First-principles data

amorphous Bi44Pb36Ba20 oxide by DFT (r2SCAN) (remark: a learned potential made the glass) => static dielectric constant 15.9